Computed values

Formula, Symmetry, Method, Result
Mo4InC2As, P-6m2, PET-OMAD-S (machine-learned potential), lowest zone-centre optic mode frequency (negative when imaginary) 69.37 cm-1
BeZn2S3, Imm2, r²SCAN, distance from Be to its farthest first-shell neighbor 2.171 Å